CsSrH3 [Pm-3m] was studied in DFT-LDA, where its theoretical band gap Eg equals 2.3 eV.